{"formula": "tetragonal Ba₂Pt₄ZnGe₃", "sg": "P-4m2", "xc": "r²SCAN", "nearest-neighbour bond length d(Pt–Ge) [Å]": 2.57, "nearest-neighbour bond length d(Pt–Zn) [Å]": 2.59, "nearest-neighbour bond length d(Ba–Zn) [Å]": 3.38}
{"formula": "monoclinic C₆H₃N₃O₉", "sg": "P2₁", "xc": "r2SCAN+rVV10", "nearest-neighbour bond length d(H–O) [Å]": 1.00, "nearest-neighbour bond length d(O–N) [Å]": 1.22, "nearest-neighbour bond length d(C–O) [Å]": 1.30, "NN C–C separation [Å]": 1.39}
{"formula": "monoclinic Sc₄Cr₂Ga₃C₃", "sg": "C2/c", "xc": "r²SCAN", "nearest-neighbour bond length d(Cr–C) [Å]": 1.99, "nearest-neighbour bond length d(Sc–C) [Å]": 2.26, "NN Ga–Ga separation [Å]": 2.55}
{"formula": "CaYCu2Si4", "sg": "Amm2", "xc": "r²SCAN", "nearest-neighbour bond length d(Cu–Si) [Å]": 2.29, "nearest-neighbour bond length d(Y–Si) [Å]": 3.02, "nearest-neighbour bond length d(Ca–Si) [Å]": 3.05}